With r2SCAN, we obtain for La2Ag3InAl4 (P-4m2) a nearest neighbours (Ag–Al) of 2.53 Å, a nearest neighbours (In–Al) of 2.74 Å and a nearest neighbours (La–Al) of 3.38 Å. With r2SCAN+rVV10, we obtain for triclinic GaAsSeS3 (P1, triclinic) a nearest neighbours (As–S) of 2.18 Å, a nearest neighbours (Ga–S) of 2.29 Å and a nearest neighbours (As–Se) of 2.33 Å. With r2SCAN, we obtain for Hf4Co2AsP (Pm) a nearest neighbours (Co–P) of 2.32 Å, a nearest neighbours (Co–As) of 2.40 Å and a nearest neighbours (Hf–Co) of 2.61 Å. With r2SCAN, we obtain for hexagonal NaZn5 (P6/mmm, hexagonal) a nearest neighbours (Zn–Zn) of 2.59 Å and a nearest neighbours (Na–Zn) of 3.02 Å. Calculations on cubic TiPdCuSn (F-43m, cubic) with r2SCAN yield a nearest neighbours (Pd–Sn) of 2.74 Å, a nearest neighbours (Ti–Cu) of 2.74 Å and a nearest neighbours (Ti–Pd) of 2.74 Å. With r2SCAN, we obtain for hexagonal Mg2RhIn (P63/mmc, hexagonal) a nearest neighbours (Rh–In) of 2.67 Å and a nearest neighbours (Mg–Rh) of 2.72 Å. With r2SCAN+rVV10, we obtain for KPu2SnBr8 (P2/m) a nearest neighbours (Pu–Br) of 2.91 Å, a nearest neighbours (Sn–Br) of 2.94 Å and a nearest neighbours (K–Br) of 3.16 Å. Calculations on C14H32B2MnO18 (P-1) with r2SCAN+rVV10 yield a nearest neighbours (H–O) of 0.98 Å, a nearest neighbours (H–C) of 1.08 Å, a nearest neighbours (C–O) of 1.26 Å, a nearest neighbours (B–O) of 1.36 Å, a nearest neighbours (C–C) of 1.38 Å and a nearest neighbours (Mn–O) of 2.12 Å. With r2SCAN, we obtain for monoclinic SrMgGe2O6 (C2/c, monoclinic) a nearest neighbours (Ge–O) of 1.72 Å, a nearest neighbours (Mg–O) of 1.92 Å and a nearest neighbours (Sr–O) of 2.44 Å. Calculations on orthorhombic RbAgMgS2 (Cmme, orthorhombic) with r2SCAN+rVV10 yield a nearest neighbours (Ag–S) of 2.36 Å, a nearest neighbours (Mg–S) of 2.46 Å and a nearest neighbours (Rb–S) of 3.42 Å. Calculations on trigonal SrRhPuO6 (P-31c, trigonal) with r2SCAN+U yield a nearest neighbours (Rh–O) of 2.02 Å, a nearest neighbours (Pu–O) of 2.03 Å and a nearest neighbours (Sr–O) of 2.50 Å. Calculations on monoclinic BiZnCoO5 (P21/c, monoclinic) with r2SCAN+U yield a nearest neighbours (Co–O) of 1.83 Å, a nearest neighbours (Zn–O) of 1.94 Å and a nearest neighbours (Bi–O) of 2.09 Å. With r2SCAN, we obtain for orthorhombic NiAl2Si2 (Immm, orthorhombic) a nearest neighbours (Ni–Si) of 2.28 Å and a nearest neighbours (Ni–Al) of 2.45 Å. Calculations on monoclinic Cs2Pu3RuO12 (C2/m, monoclinic) with r2SCAN yield a nearest neighbours (Ru–O) of 1.90 Å, a nearest neighbours (Pu–O) of 1.95 Å and a nearest neighbours (Cs–O) of 3.31 Å. Calculations on monoclinic KSrTiBr6 (Cc, monoclinic) with r2SCAN+U+rVV10 yield a nearest neighbours (Ti–Br) of 2.58 Å, a nearest neighbours (Sr–Br) of 3.08 Å and a nearest neighbours (K–Br) of 3.16 Å. Calculations on NbVGe4 (C2/m) with r2SCAN yield a nearest neighbours (V–Ge) of 2.68 Å and a nearest neighbours (Nb–Ge) of 2.75 Å. Calculations on tetragonal ordered BaAg2Sb0.5As1.5 (P-4m2, tetragonal) with r2SCAN yield a nearest neighbours (Ag–As) of 2.60 Å, a nearest neighbours (Ag–Sb) of 2.80 Å and a nearest neighbours (Ba–As) of 3.48 Å. With r2SCAN, we obtain for orthorhombic Sb3PoO9 (Cmcm, orthorhombic) a nearest neighbours (Sb–O) of 1.91 Å and a nearest neighbours (Po–O) of 2.25 Å. With r2SCAN, we obtain for Ti6SnSb (Amm2) a nearest neighbours (Ti–Ti) of 2.72 Å, a nearest neighbours (Ti–Sb) of 2.84 Å and a nearest neighbours (Ti–Sn) of 2.84 Å. With r2SCAN, we obtain for tetragonal CaYB12 (P4/mmm, tetragonal) a nearest neighbours (B–B) of 1.63 Å, a nearest neighbours (Y–B) of 3.01 Å and a nearest neighbours (Ca–B) of 3.02 Å. With r2SCAN, we obtain for orthorhombic YAgSnS3 (Pnma, orthorhombic) a nearest neighbours (Ag–S) of 2.53 Å, a nearest neighbours (Sn–S) of 2.61 Å and a nearest neighbours (Y–S) of 2.74 Å. Calculations on monoclinic MgPt3Sn5 (C2/c, monoclinic) with r2SCAN yield a nearest neighbours (Pt–Sn) of 2.73 Å and a nearest neighbours (Mg–Pt) of 2.79 Å. With r2SCAN, we obtain for rhombohedral Nb4Rh (R-3m, rhombohedral) a nearest neighbours (Nb–Rh) of 2.76 Å and a nearest neighbours (Nb–Nb) of 2.79 Å. With r2SCAN, we obtain for tetragonal HfMn3Pt12 (P4/mmm, tetragonal) a nearest neighbours (Mn–Pt) of 2.75 Å, a nearest neighbours (Pt–Pt) of 2.76 Å and a nearest neighbours (Hf–Pt) of 2.79 Å.